DFT results

PBEsol on rescaled r2SCAN geometries gives interstitial B paired with W substituting for Cu in cubic Cu (Fm-3m) (108-site supercell, pair separation 2.04 Å, 4 common host neighbors, B coordinated by 5 Cu) (remark: not checked against measurements; the lone B has another site of nearly the same energy) a binding energy of the complex (positive if association is favoured) of 0.524 eV. rev-vdW-DF2 on r2SCAN+rVV10 geometries predicts that Sr adatom on free-standing graphene with a divacancy having 4 edge C atoms substituted by N (remark: the same calculation in r2SCAN+rVV10 missed its lab check) has an E_b at the lowest-energy site, relative to the free atom (positive = bound) of 5.55 eV, a relative energy of the permeation transition state (reference: isolated atom) of -1.96 eV, an energy at the most stable site relative to an adatom on the pristine sheet of -4.62 eV and a transition-state energy of through-layer migration, adatom on the pristine layer as reference of -1.03 eV. HSE06+rVV10 on r2SCAN+rVV10 geometries gives 1T-ZrS2 monolayer, free-standing, with adjacent upper-face and lower-face S vacancies at minimum separation and one Ag atom (remark: the same calculation in r2SCAN+rVV10 missed its lab check; the empty opening is metastable) an E_b at the lowest-energy site, relative to the free atom (positive = bound) of 2.78 eV, a relative energy of the permeation transition state (reference: isolated atom) of -1.43 eV, an energy at the most stable site relative to an adatom on the pristine sheet of -1.22 eV and a transition-state energy of through-layer migration, adatom on the pristine layer as reference of 0.13 eV. HSE06+rVV10 on r2SCAN+rVV10 geometries predicts that one K atom on substrate-free graphene with a hexagonal six-atom vacancy whose 6 undercoordinated edge atoms are exchanged for N (remark: the same calculation in r2SCAN+rVV10 missed its lab check) has an E_b at the lowest-energy site, relative to the free atom (positive = bound) of 4.70 eV and an energy at the most stable site relative to an adatom on the pristine sheet of -3.36 eV. r2SCAN+rVV10 gives one Cd atom on free-standing graphene with a hexavacancy (one ring removed) (remark: this method missed its lab check) an E_b at the lowest-energy site, relative to the free atom (positive = bound) of 3.24 eV, a relative energy of the deepest site (zero: Cd atom in its bulk) of -1.91 eV and an energy at the most stable site relative to an adatom on the pristine sheet of -3.06 eV. RPBE on r2SCAN+rVV10 geometries predicts that single Sr atom on freestanding pristine monolayer MoS2 in the 1H phase (remark: the same calculation in r2SCAN+rVV10 missed its lab check) has an E_b at the lowest-energy site, relative to the free atom (positive = bound) of 0.54 eV and a relative energy of the permeation transition state (reference: isolated atom) of 6.40 eV. RPBE on r2SCAN+rVV10 geometries predicts that single Cr atom on bicrystalline freestanding monolayer h-BN, 21.8° tilt boundary, 5-7 ring structure with N-N bonds (remark: the same calculation in r2SCAN+rVV10 missed its lab check) has an E_b at the lowest-energy site, relative to the free atom (positive = bound) of 1.68 eV, a relative energy of the permeation transition state (reference: isolated atom) of 1.28 eV, an energy at the most stable site relative to an adatom on the pristine sheet of -1.82 eV and a transition-state energy of through-layer migration, adatom on the pristine layer as reference of 1.14 eV. RPBE on rescaled r2SCAN geometries gives the Pt_Ni–Pt_Ni defect pair in orthorhombic NiSi (Pnma) (MnP structure, 96-atom host supercell, relaxed distance 3.88 Å, ideal site distance 3.85 Å, 2 common host neighbors) (remark: not checked against measurements) a binding energy of the complex (positive if association is favoured) of -0.008 eV. r2SCAN+rVV10 predicts that one Rh atom on unsupported monolayer 1H-MoS2 with a 21.8° tilt boundary of pentagon-heptagon pairs, S-S bonded (remark: this method missed its lab check) has an E_b at the lowest-energy site, relative to the free atom (positive = bound) of 6.46 eV, a relative energy of the permeation transition state (reference: isolated atom) of -4.60 eV, a relative energy of the deepest site (zero: Rh atom in its bulk) of -0.67 eV, a saddle-point energy for Rh permeation through the sheet, relative to bulk Rh of 1.19 eV, an energy at the most stable site relative to an adatom on the pristine sheet of -3.48 eV and a transition-state energy of through-layer migration, adatom on the pristine layer as reference of -1.61 eV. HSE06+rVV10 on r2SCAN+rVV10 geometries gives individual Fe atom on a substrate-free, vacancy-free h-BN single layer (remark: the same calculation in r2SCAN+rVV10 missed its lab check) an E_b at the lowest-energy site, relative to the free atom (positive = bound) of -0.01 eV and a relative energy of the permeation transition state (reference: isolated atom) of 6.06 eV. rev-vdW-DF2 on r2SCAN+rVV10 geometries predicts that one Ta atom on free-standing pristine monolayer 1H-MoTe2 (remark: the same calculation in r2SCAN+rVV10 missed its lab check) has an E_b at the lowest-energy site, relative to the free atom (positive = bound) of 6.23 eV. r2SCAN+rVV10 predicts that one Ti atom on a free-standing h-BN monolayer with a four-atom vacancy (one N atom plus its three nearest neighbors removed) (remark: this method missed its lab check) has an E_b at the lowest-energy site, relative to the free atom (positive = bound) of 11.71 eV, a relative energy of the deepest site (zero: Ti atom in its bulk) of -6.84 eV and an energy at the most stable site relative to an adatom on the pristine sheet of -10.88 eV. r2SCAN+rVV10 predicts that 1T-PtS2 monolayer, free-standing, with adjacent upper-face and lower-face S vacancies at minimum separation and one Ni atom (remark: this method missed its lab check; the empty opening is metastable) has an E_b at the lowest-energy site, relative to the free atom (positive = bound) of 4.56 eV, a relative energy of the permeation transition state (reference: isolated atom) of -3.52 eV, a relative energy of the deepest site (zero: Ni atom in its bulk) of 0.29 eV, a saddle-point energy for Ni permeation through the sheet, relative to bulk Ni of 1.33 eV, an energy at the most stable site relative to an adatom on the pristine sheet of -1.63 eV and a transition-state energy of through-layer migration, adatom on the pristine layer as reference of -0.60 eV. HSE06+rVV10 on r2SCAN+rVV10 geometries predicts that single Pt atom on suspended single-layer 1H-MoSe2 with one V_Se in the top face (remark: the same calculation in r2SCAN+rVV10 missed its lab check) has an E_b at the lowest-energy site, relative to the free atom (positive = bound) of 5.82 eV, a relative energy of the permeation transition state (reference: isolated atom) of -1.58 eV, an energy at the most stable site relative to an adatom on the pristine sheet of -2.98 eV and a transition-state energy of through-layer migration, adatom on the pristine layer as reference of 1.26 eV. RPBE on r2SCAN+rVV10 geometries predicts that one Ir atom on free-standing monolayer 1H-MoSe2 with a vacancy of one Mo and three of its Se neighbours (cut from the upper face) (remark: the same calculation in r2SCAN+rVV10 missed its lab check) has an E_b at the lowest-energy site, relative to the free atom (positive = bound) of 6.89 eV and an energy at the most stable site relative to an adatom on the pristine sheet of -4.70 eV. r2SCAN+rVV10 predicts that one V atom on free-standing monolayer 1H-WS2 with two neighbouring S vacancies in the upper face (remark: this method missed its lab check) has an E_b at the lowest-energy site, relative to the free atom (positive = bound) of 4.02 eV, a relative energy of the permeation transition state (reference: isolated atom) of -0.77 eV, a relative energy of the deepest site (zero: V atom in its bulk) of 0.89 eV, a saddle-point energy for V permeation through the sheet, relative to bulk V of 4.14 eV, an energy at the most stable site relative to an adatom on the pristine sheet of -2.08 eV and a transition-state energy of through-layer migration, adatom on the pristine layer as reference of 1.17 eV.